RPA, on RPBE's structures gives a (001)-oriented perovskite-type SmRh3B surface (sites: 2) a RPA adsorption energy of CO of -2.01 eV.
RPA, on RPBE's structures gives a (001)-oriented Hf11N12 surface (P-1) a RPA adsorption energy of CO of -0.47 eV.
RPA, on RPBE's structures predicts that the (111) surface of Hf2N (P42/mnm) has a RPA adsorption energy of CO of -3.52 eV.
RPA, on RPBE's structures gives a (001)-oriented AuSi surface (Cmcm) (sites: 1) a RPA adsorption energy of CO of -0.17 eV.
RPA, on RPBE's structures predicts that a (0001)-oriented Ti4CN3 surface (R-3m) (sites: 1) has a RPA adsorption energy of CO of -1.99 eV.
RPA, on RPBE's structures predicts that a (010)-oriented VNiB surface (Cmcm) has a RPA adsorption energy of CO of -1.26 eV.
RPA, on RPBE's structures predicts that a (100)-oriented Ti7TaC8 surface (Fm-3m) has a RPA adsorption energy of CO of -0.57 eV.
RPA, on RPBE's structures gives a (001)-oriented Ca2GaSi surface (Amm2) a RPA adsorption energy of CO of -0.23 eV.
RPA, on RPBE's structures predicts that a (001)-oriented Mo3Si4 surface (I4/mmm) has a RPA adsorption energy of CO of -0.34 eV.
RPA, on RPBE's structures predicts that a (001)-oriented AlZr6N4 surface (Cmcm) has a RPA adsorption energy of CO of -2.67 eV.
RPA, on RPBE's structures gives the (111) surface of L12 TaRh3 (Pm-3m) a RPA adsorption energy of CO of -1.72 eV.
RPA, on RPBE's structures gives a (0001)-oriented Hf2SnC MAX phase surface a RPA adsorption energy of CO of -2.34 eV.